Calculated properties

## anti-K2NiF4-type Ca4As2O
r²SCAN results
ρ: 3.42 g cm⁻³

## trigonal CdZnSeS (P3m1), metal: Zn
r2SCAN+rVV10 results
reduction limit V_red (vs. Zn): 0.10 V
specific capacity for the first step of reduction by zinc: 186 mAh/g
oxidation potential vs. Zn metal: 0.92 V
gravimetric capacity from zinc released in the initial oxidation step: 139 mAh/g

## pyrochlore Lu2Ge2O7, ion: Cu, by: interstitial, directions: 1
r2SCAN (on a learned potential's structures, which DFT didn't relax again where its forces were small, with any size correction from that potential's own relaxations) results
activation energy for interstitial copper hopping: 1.90 eV

## tetragonal Tl5Se2Br (I4/mcm), (0 0 1) face
r2SCAN+rVV10 results
E_vac − E_VBM (semilocal DFT): 3.99 eV
electron affinity χ from a semilocal functional: 3.73 eV

## body-centered cubic Th, (1 0 0) face
r²SCAN results
WF: 2.9 eV
measured: Th (Fm-3m): work function 3.35 eV (polycrystal, thermionic)

## cubic Y2NiRu (Fm-3m), (1 1 0) face
r²SCAN results
WF: 3.5 eV

## HfO2: monoclinic HfO2 with 1 Al added, and 1 Hf and 2 O removed, in charge state +1, structure 6b77eb
r²SCAN results
net change in energy since the start: -0.37 eV

## tetragonal Hg2CdZnS4 (P-4m2)
r2SCAN+rVV10 results
net magnetization: 0.0 μB per atom